| compound | space group | case | method | remark | result |
|---|---|---|---|---|---|
| [Y(H₂O)₈]3+ + F- = [YF(H₂O)₇]2+ + H₂O (aqueous) | - | - | PBE0-D3(BJ)/SMD//B3LYP-D4 with 12 explicit outer waters | the same calculation in ωB97M-V/SMD missed its lab check; the method's mean absolute error on like measurements is 2.2 log units | log₁₀ K_bind (25 °C) 4.3 |
| adsorbate-free Cu₂O(111) | - | ordered monolayer of the alcohol C10H5F17O (R-OH → RO* + H*, R = 1H,1H,2H,2H-perfluorodecyl, H* on a surface anion), 2.15 × 10¹⁴ molecules/cm², 2 per cell | BEEF-vdW on rev-vdW-DF2 geometries | not checked against measurements; a non-stoichiometric surface may be more stable; protons moved, so the layer isn't quite the equation's product; includes a rearrangement of the surface | monolayer formation energy per molecule from the uncoated substrate and the vapor (negative values favorable) -1.63 eV |
| L12 Cu3Au | Pm-3m | - | r2SCAN with spin–orbit coupling | not checked against measurements | spin-summed Fermi surface area 31.4 Å⁻²; vF (Fermi-surface average) 10.3 ×10⁵ m/s; N(EF) 0.271 states/(eV atom) |
| the gas-phase reaction POCl3 + H2O → POCl2(OH) + HCl | - | - | r2SCAN-D4//PBE0-D3(BJ) | not checked against measurements | 298 K reaction enthalpy -40.0 kJ mol⁻¹ |
| bare Ru(0001) | - | H2O adsorbed on a full inhibitor layer of methoxytrimethylsilane (bound by SiMe3(OMe) → SiC4H11O* + ½ H2; 2.5 per nm²), 1.57 nm² cell, gas at 10 Pa | transition-state theory on optB88-vdW//r2SCAN+rVV10 | r2SCAN+rVV10 missed its lab check on layers' densities and losses; includes a rearrangement of the surface; some of the layer's molecules broke further as it was packed | log10 of the fractional coverage of physisorbed or chemisorbed intact molecules in equilibrium with the gas at 250 °C, not counting reactions -9.3 |
| amorphous In-Ga-Zn oxide (In:Ga:Zn = 2:3:1) | - | Ga atom (with a share of the trapped electrons; neighbours O at 1.89, 1.93 and 1.98 Å; nearest metal Ga at 2.59 Å; 1.46 Å from the defect) at an O vacancy (charge 0; the missing O was bonded to 1 In and 2 Ga; nearest metals Ga at 1.5 Å, Ga at 1.5 Å, In at 2.3 Å, Ga at 2.7 Å and Ga at 3.5 Å) | r2SCAN | such values missed their lab check; a learned potential made the glass | ⁷¹Ga C_Q -20.3 MHz; asymmetry parameter of the nuclear quadrupole interaction 0.41 |
| zinc-blende indium phosphide | F4̄3m | Pd_In defect | HSE06 | a charge may not be stable | lowest charge state that is stable -2 e |
| Ru(Me-amd)2(CO) adsorbed on Ru/Si-terminated CsCl-type RuSi(110) | - | Me-amd: N,N'-dimethylacetamidinate | RPBE//rev-vdW-DF2 | the same calculation in rev-vdW-DF2 missed its lab check | formation energy (reference states: Ru(s), CH₄(g), NH₃(g), H₂O(g), H₂(g)) 13.29 eV |
| nitrogen-on-oxygen substitutional defect in amorphous indium-gallium-zinc oxide (In:Ga:Zn molar ratio of 5:1:6) | - | threefold O site in the pristine host, with Ga at 1.82 Å and In at 2.15 and 2.16 Å | r2SCAN | a learned potential made the glass; not checked against measurements, and a related check on crystals missed; the RPA puts such levels lower in energy; one site in one model; may include the glass's own relaxation | (-/+) level's depth below the conduction band minimum 0.07 eV |
| O impurity at the Sigma 11 (113) symmetric tilt boundary about [11̄0] in fcc Rh | - | one solute per 0.84 nm² of boundary area | RPBE | the same calculation in r2SCAN missed its lab check | minimum segregation energy over all sites, relative to an interstitial site in bulk Rh (negative if bound) -0.55 eV |
| gaseous tetramethoxotitanium (Ti(OMe)4) | - | Ti atom (bonded to 4 O), molecule in vacuo | r2SCAN ΔSCF on r2SCAN+rVV10 geometries | less sure for a transition metal in a compound | XPS chemical shift of Ti 2p3/2 vs. Ti bonded to 4 Cl in TiCl₄(g) -2.31 eV; Ti 2p3/2 XPS shift due to initial-state effects, relative to Ti with 4 bonded Cl neighbors in TiCl₄ vapor -2.59 eV; final-state term of ΔBE(Ti 2p3/2) vs. gas-phase TiCl₄ (reference Ti bonded to 4 Cl) 0.28 eV |
| otherwise H-terminated Si(110) | - | reaction SiH3Cl(g) → SiH3* + Cl* (dissociative adsorption) at two bonded surface atoms (bare Si and bare Si), 1.25 nm² surface cell | transition-state theory on HSE06-D3(BJ)//r2SCAN+rVV10 with a ωB97M-V cluster correction | r2SCAN+rVV10 missed its lab check on barriers | log10 of the reaction rate per free site in s⁻¹ from the gas at 1 Torr and 400 °C 3.2; log10 of the reaction rate per free site in s⁻¹ from the gas at 1 Torr and 600 °C 2.9; log10 of the reaction rate per free site in s⁻¹ from the gas at 1 Torr and 800 °C 2.8; log10 of the reaction rate per free site in s⁻¹ from the gas at 1 Torr and 1000 °C 2.7; log10 k (s⁻¹) for barrier crossing from the adsorbed state, 400 °C 10.3; log10 k (s⁻¹) for barrier crossing from the adsorbed state, 600 °C 10.6 |
| gas-phase dissociative electron attachment e⁻ + SnH3(tBu) → SnH3⁻ + tBu | - | - | r2SCAN-D4//ωB97X-D3(BJ) | not checked against measurements | 0 K thermochemical limit for the reaction 0.32 eV |
| gaseous InF2Cl | - | - | RPBE//r2SCAN+rVV10 | only r2SCAN+rVV10 has a lab check's verdict | association energy of two monomers per dimer, negative if bound -1.44 eV |
| pristine TiN (100) facet | - | Cl atom (bonded to Si, and to Ti of the surface; one of 2 alike) of intact adsorbed SiH2Cl2, adsorbate coverage of 0.86 per nm² | RPBE ΔSCF on r2SCAN+rVV10 geometries | its lab check passed, but had no case like this; at best metastable, as a reacted form is lower | Cl 2p3/2 core-level binding energy relative to EF (calibrated against one experimental peak) 199.83 eV |
| gas-phase ligand exchange NiCp2 + AlH3 → NiHCp + AlH2Cp | - | - | r2SCAN-D4//ωB97X-D3(BJ) | not checked against measurements | enthalpy of the activated complex at 298 K relative to the separated-reactant asymptote (triplet route, elementary step 1 of 2) -7.8 kJ mol⁻¹ |
| the gas-phase oxidative addition CuCl + NH3 → CuH(NH2)Cl | - | - | ωB97X-D3(BJ) | a species has a lower, rearranged form; a species is a high-lying triplet, not what would really form | change in entropy from reactants to products at 298 K and 1 bar -100.9 J/(mol K); ΣZPE(products) − ΣZPE(reactants) -13.5 kJ mol⁻¹ |
| the gas-phase dissociative ionization e⁻ + AlH(OiPr) → AlH⁺ + OiPr + 2 e⁻ | - | - | r2SCAN-D4//ωB97X-D3(BJ) | not checked against measurements | 0 K thermochemical limit for the reaction 11.65 eV |
| amorphous SiO₂ film surface with an areal OH density of 4.1/nm² | - | reaction [C6H4N3]* + Ru(tmm)(CO)3 → [C6H4N3]Ru(tmm)(CO)2* + CO (Ru(tmm)(CO)3 = tricarbonyl(trimethylenemethane)ruthenium) at a full inhibitor layer of benzotriazole (bound by benzotriazole + OH* → C6H4N3* + H2O; 2.1 per nm²), supercell area 1.45 nm², p_gas = 10 Pa | transition-state theory on ωB97M-V//r2SCAN+rVV10 | not checked against measurements; from a constrained structure, not a true saddle; one patch of a glass that a learned potential made; the slab has a lower form; the true top may be higher; with estimated vibrations | Arrhenius parameter Ea for the rate constant from the adsorbed state at 250 °C 1.05 eV; log10 of the rate constant from the adsorbed state in s⁻¹ at 250 °C 1.8; log10 of the fraction of impinging molecules that react at 250 °C -8.4 |
| amorphous phase of InGaZnO₄ (270 K/ps quench) | - | O atom (bonded to 2 In and 1 Zn; 3.99 Å from the defect) at an O vacancy (charge +2; the missing O was bonded to 1 In, 1 Ga and 1 Zn; nearest metals Zn at 2.1 Å, In at 2.5 Å, Ga at 3.0 Å, Ga at 3.1 Å and Ga at 3.5 Å) | r2SCAN | such values missed their lab check; a learned potential made the glass | ¹⁷O NMR quadrupolar coupling parameter C_Q 5.17 MHz; asymmetry parameter of the nuclear quadrupole interaction 0.09 |
| gas-phase dipolar dissociation e⁻ + Ni(CO)₂(OH₂) → Ni(CO)₂⁻ + H₂O⁺ + e⁻ | - | - | PBE0-D3(BJ)//ωB97X-D3(BJ) | not checked against measurements; the double hybrid and the other functionals disagree | 0 K thermochemical limit for the reaction 12.23 eV |
| 2-atom Ni cluster on the Ti(0001) surface | - | most stable cluster geometry obtained, surface reaction not included | r2SCAN+rVV10 | this method missed its lab check; the slab's magnetism may be an artefact | −E_form per atom of the adsorbed cluster, relative to isolated adatoms (positive = stable) 0.18 eV; E_detach (one atom to an isolated adatom) 0.37 eV; excess energy per atom relative to the bulk metal 0.18 eV; average energy per atom needed to remove all atoms of the cluster from the surface to vacuum as free atoms 4.67 eV |
| the reaction AlH(CH3)2* → Al(CH3)2* + H* on Al/Ni-terminated NiAl(110) precovered with 8.5 CO per nm² | - | 0.94 nm² cell | rev-vdW-DF2 | this method missed its lab check on clean surfaces' barriers; the products may have a lower form, or attract | activation barrier for the back reaction starting from separately adsorbed products 0.45 eV |
| gas-phase reaction TiEt3 → TiEt2 + Et | - | - | ωB97M(2)//PBE0-D3(BJ) | - | ΔH_diss(298 K) of the bond 248.1 kJ mol⁻¹ |
| CH2N adsorbed on Si-terminated NiSi2(111) | - | - | RPBE//rev-vdW-DF2 | the same calculation in rev-vdW-DF2 missed its lab check | reaction energy to form it from the gases CH₄, NH₃ and H₂ 2.04 eV |
| alpha-alumina | - | N_O defect, charge -1, atom: Al with 1 N at 1.82 Å and 5 O at 1.88 to 2.03 Å, 1.8 Å from the defect | HSE06 ΔSCF on r2SCAN geometries | such values missed their lab check, which had only other elements | Al 2p XPS chemical shift relative to the defect-free host -1.17 eV |
| reaction W((CH3)3CN)2* → W((CH3)3CN)* + (CH3)3CN* on Si-terminated tetragonal WSi2(112) | - | - | RPBE//rev-vdW-DF2 | this method puts whole depositions too far uphill | surface reaction energy ΔE, each adsorbate in its own cell -0.25 eV |
| amorphous Si3N4 with 4.3 NH2 and 4.3 NH per nm² | - | reaction [C2H2O2]H* + RuO4 → [C2H2O2]ORuO2(OH)* at a full inhibitor layer of acetic acid (bound by AcOH + NH2* → C2H3O2* + NH3; 4.3 per nm²), 1.16 nm² cell | optB88-vdW//r2SCAN+rVV10 | not checked against measurements; its edge-sharing tetrahedra may be unusually reactive; one patch of a glass that a learned potential made; the slab has a lower form | ΔE_rxn (separated reactants → adsorbed products) -0.99 eV |
| reaction Ni(CH2CHCH)(Cp)* → Ni(Cp)* + CH2CHCH* on Ni(111) | - | - | harmonic transition-state theory on r2SCAN+rVV10//rev-vdW-DF2 | the same calculation in rev-vdW-DF2 missed its lab check on barriers | log10(k1/s⁻¹), forward step, T = 200 °C 11.0; log10(k1/s⁻¹), forward step, T = 300 °C 11.3; log10(k1/s⁻¹), forward step, T = 400 °C 11.6; log10 of the backward rate constant in site⁻¹ s⁻¹ at 300 °C and unit coverages 12.3 |
| free pair of neutral antimony and tantalum atoms | - | lowest electronic state found, interaction energy divided by the bare nuclear Coulomb repulsion | scalar-relativistic r2SCAN | not checked against measurements | ratio of the interatomic potential to the unscreened nuclear Coulomb repulsion at 0.4 Å 0.0610; ratio of the interatomic potential to the unscreened nuclear Coulomb repulsion at 0.45 Å 0.0473; ratio of the interatomic potential to the unscreened nuclear Coulomb repulsion at 0.5 Å 0.0374; ratio of the interatomic potential to the unscreened nuclear Coulomb repulsion at 0.6 Å 0.0244; ratio of the interatomic potential to the unscreened nuclear Coulomb repulsion at 0.7 Å 0.0163; ratio of the interatomic potential to the unscreened nuclear Coulomb repulsion at 0.8 Å 0.0109 |
| V_O with 2 added F near the a-HfO₂/a-InGaZnO₄ interface | - | z = 0.8 Å into amorphous InGaZnO₄, with z = 0 at interface 1 | HSE06 | one site in one model; includes a wider rearrangement of the stack; not checked against measurements | total binding energy with respect to 2 isolated F atoms (positive = stable), with the charge state held at 0 10.04 eV |
| a-InGaZnO (In:Ga:Zn = 4:2:3) | - | Zn atom (bonded to 4 O; 3.85 Å from the defect) at interstitial H (charge +1; as a hydroxyl; nearest metals In at 2.6 Å, In at 2.7 Å, Zn at 2.9 Å, In at 3.2 Å and In at 3.3 Å) | LAK on r2SCAN geometries | such values missed their lab check; a learned potential made the glass | ⁶⁷Zn quadrupole coupling C_Q (eQV_zz/h) -14.5 MHz |